Compound, Case, Functional, Remark, Thermodynamic transition level ε(+2/+1) relative to the valence band maximum of amorphous InGa3Zn2O8 [eV]
O-deficient site (V_O) with added N close to the a-HfO2/a-InGa3Zn2O8 interface, "depth in a-InGa3Zn2O8 = 1.4 Å, relative to interface 1", DFT-HSE06, one site in one model; a metastable level; the glass itself may hold the carrier; includes a wider rearrangement of the stack; an unsure charge correction; this method missed its lab check, 2.47